a-In-Mg-O (In:Mg = 5:1) containing an H_i defect; HISS (remark: a learned potential made the glass; not checked against measurements; some of its traps are shallow in r2SCAN, and may ionise in a larger cell); standard deviation across samples of the thermodynamic (+1/-1) transition level, each charge state at its most stable site: 0.18 eV